First-principles data

Calculations on BaSn(AsO4)2 in C2/m with hybrid DFT (HSE06) yield a total magnetic moment per atom of 0.00 μ_B/atom.
Calculations on KAgO in I4/mmm with DFT (r2SCAN) yield a total magnetic moment per atom of 0.00 μ_B/atom.
Calculations on GdBiCr2O8 in I-4m2 with r²SCAN+rVV10 (remark: the magnetic order is undecided) yield a total magnetic moment per atom of 0.42 μ_B/atom.
With optB86b-vdW, we obtain for Ca4MgN in Cmcm a total magnetic moment per atom of 0.00 μ_B/atom.
Calculations on ThNb2O7 in C2/m with DFT (r2SCAN) yield a total magnetic moment per atom of 0.00 μ_B/atom.
With DFT (r2SCAN), we obtain for Cs4SrSn3Se9 in R3 a total magnetic moment per atom of 0.00 μ_B/atom.
Calculations on InAl3N4 in Cm with DFT (r2SCAN) yield a total magnetic moment per atom of 0.00 μ_B/atom.
Calculations on HoFeSi3 in Cmmm with DFT (r2SCAN) (remark: 4f moments left out) yield a total magnetic moment per atom of 0.00 μ_B/atom.
Calculations on Li60Ta11NbO60 in C2/m with DFT (r2SCAN) yield a total magnetic moment per atom of 0.00 μ_B/atom.
With DFT (r2SCAN), we obtain for Ce2Ni4Ga3 in Cmce a total magnetic moment per atom of 0.00 μ_B/atom.
With r²SCAN+rVV10, we obtain for LiCd2InS4 in Cm a total magnetic moment per atom of 0.00 μ_B/atom.
Calculations on L12 NbZn3 with DFT (r2SCAN) yield a total magnetic moment per atom of 0.00 μ_B/atom.
Calculations on La7Bi3N2 in I4/mmm with r²SCAN+rVV10 yield a total magnetic moment per atom of 0.00 μ_B/atom.
Calculations on VNi6Ge in P4/mmm with DFT (r2SCAN) yield a total magnetic moment per atom of 0.00 μ_B/atom.
With DFT (r2SCAN), we obtain for Sr4Al2O6(O2) in P21/c a total magnetic moment per atom of 0.00 μ_B/atom.
With DFT (r2SCAN), we obtain for Y2Rh3Ga in R-3m a total magnetic moment per atom of 0.00 μ_B/atom.